DFT results

* Ag0.5K0.5NbO3/BaTiO3 heterostructure on Ag0.5K0.5NbO3(001): a dielectric-dependent hybrid with spin–orbit coupling (remark: this method failed a lab check: barrier for electrons) conduction band offset (BaTiO3 relative to Ag0.5K0.5NbO3) 0.419 eV
* YScO3/Ba0.5Sr0.5Sn0.25Ti0.75O3 heterostructure on Ba0.5Sr0.5Sn0.25Ti0.75O3(001): a dielectric-dependent hybrid with spin–orbit coupling (remark: this method failed a lab check: barrier for electrons) conduction band offset (Ba0.5Sr0.5Sn0.25Ti0.75O3 relative to YScO3) -2.915 eV
* Al0.5625In0.4375P/In0.25Al0.25Ga0.5As heterostructure on GaAs(110): HSE06 with spin–orbit coupling conduction band offset (In0.25Al0.25Ga0.5As relative to Al0.5625In0.4375P) -0.010 eV, valence band offset (Al0.5625In0.4375P relative to In0.25Al0.25Ga0.5As) -0.790 eV, calculated energy gap of Al0.5625In0.4375P 2.196 eV, calculated energy gap of In0.25Al0.25Ga0.5As 1.396 eV
* Zn0.875Mg0.125O/Mg0.125Cd0.125Zn0.75O heterostructure on ZnO(0001): HSE06 with spin–orbit coupling conduction band offset (Mg0.125Cd0.125Zn0.75O relative to Zn0.875Mg0.125O) -0.312 eV, calculated energy gap of Zn0.875Mg0.125O 2.743 eV, calculated energy gap of Mg0.125Cd0.125Zn0.75O 2.399 eV
* GaSb0.375As0.625/AlSb0.3125As0.6875 heterostructure on GaSb0.375As0.625(110): HSE06 with spin–orbit coupling conduction band offset (AlSb0.3125As0.6875 relative to GaSb0.375As0.625) 0.334 eV, valence band offset (GaSb0.375As0.625 relative to AlSb0.3125As0.6875) 0.512 eV, calculated energy gap of GaSb0.375As0.625 0.757 eV, calculated energy gap of AlSb0.3125As0.6875 1.603 eV
* GaP0.4375As0.5625/GaP0.6875As0.3125 heterostructure on Al0.5625Ga0.4375P(001): HSE06 with spin–orbit coupling conduction band offset (GaP0.6875As0.3125 relative to GaP0.4375As0.5625) 0.004 eV, valence band offset (GaP0.4375As0.5625 relative to GaP0.6875As0.3125) 0.171 eV, calculated energy gap of GaP0.4375As0.5625 1.797 eV, calculated energy gap of GaP0.6875As0.3125 1.972 eV
* AlAs0.4375P0.5625/AlAs0.5625P0.4375 on AlAs0.5625P0.4375(001): HSE06 with spin–orbit coupling conduction band offset (AlAs0.5625P0.4375 relative to AlAs0.4375P0.5625) 0.073 eV, valence band offset (AlAs0.4375P0.5625 relative to AlAs0.5625P0.4375) -0.057 eV, calculated energy gap of AlAs0.4375P0.5625 2.022 eV, calculated energy gap of AlAs0.5625P0.4375 2.038 eV
* InP/InAs0.4375P0.5625 on InP(001): HSE06 with spin–orbit coupling conduction band offset (InAs0.4375P0.5625 relative to InP) -0.199 eV, valence band offset (InP relative to InAs0.4375P0.5625) -0.289 eV, calculated energy gap of InP 1.384 eV, calculated energy gap of InAs0.4375P0.5625 0.896 eV